Ca2AuBi (Fm-3m), (110) surface, 10.6 Å film / vdW-DF2 / electron affinity 3.6 eV
CaBi2O4 (C2/m), (0 1 0) facet, 8.8 Å slab / r2SCAN / electron affinity 2.6 eV
AgInS2 (Pmn21), (1 0 0) facet, 10.3 Å slab / PBEsol / electron affinity 4.8 eV
MgTl2SiTe4 (I-42m), (1 0 0) facet, 16.7 Å slab / r²SCAN+SOC / electron affinity 4.7 eV
Ca2CdO3 (Immm), (001) surface, 10.0 Å film / r2SCAN / electron affinity 1.6 eV
MoO2Cl2, N substituting for O (site 2 of 2) in a sheet, 12.5% N / HLE16 / electron affinity 9.2 eV
InSbSe, lead substitutional on antimony (Pb_Sb) (site 2 of 2) in a sheet, substitution level 1/12 / LDA (remark: doubtful) / electron affinity 5.0 eV
ZrMoSe4, isolated sheet / HSE06 / electron affinity 5.4 eV